Calculated properties

1. tetragonal BiOCl, 2D form, N = 2 layers: rSCAN reciprocal of the direction-averaged inverse hole effective mass 0.712 m₀